First-principles data

We ran r2SCAN on 3C-SiC (F-43m) with Tl on 3.12% of the Si sites (1.5×10²¹ cm⁻³) (periodic array of neutral dopants, at the undoped r2SCAN lattice, no spin-orbit coupling) (remark: not checked against measurements; its carriers are neither clearly free nor bound) and found that its shift of the conduction band edge on doping (aligned at the host's cores) is 0.162 eV, its spectral weight kept by the conduction band edge is 93 %, its share of the conduction band edge on Tl is 3.2 % and its spin splitting of the conduction band edge (minority minus majority) is 0.010 eV.
We ran TASK on r2SCAN geometries on 7.6×10²⁰ cm⁻³ Mg-doped SiC (polytype 3C, F-43m, Si-site dopant fraction 1.56%) (non-SOC calculation, ordered array of neutral impurities, host at its undoped r2SCAN lattice constants) (remark: not checked against measurements) and found that its shift of the conduction band edge on doping (aligned at the host's cores) is 0.057 eV, its spectral weight kept by the conduction band edge is 99 %, its share of the conduction band edge on Mg is 0.3 % and its spin splitting of the conduction band edge (minority minus majority) is 0.002 eV.
We ran r2SCAN on heavily doped AlAs (F-43m) with 1.56% substitution of As by Si ([Si] = 3.4×10²⁰ cm⁻³) (non-SOC calculation, ordered array of neutral impurities, host at its undoped r2SCAN lattice constants) (remark: not checked against measurements; its carriers are neither clearly free nor bound) and found that its shift of the conduction band edge on doping (aligned at the host's cores) is 0.019 eV, its spectral weight kept by the conduction band edge is 100 % and its share of the conduction band edge on Si is 0.4 %.
When GaN (space group P63mc) doped with 1.2×10²¹ cm⁻³ Hg (2.78% of the Ga sublattice) (non-SOC calculation, ordered array of neutral impurities, host at its undoped r2SCAN lattice constants) is calculated with TASK on r2SCAN geometries (remark: not checked against measurements; its carriers are neither clearly free nor bound), the shift of the conduction band edge on doping (aligned at the host's cores) is -0.061 eV, the spectral weight kept by the conduction band edge is 98 %, the share of the conduction band edge on Hg is 3.3 % and the spin splitting of the conduction band edge (minority minus majority) is 0.036 eV.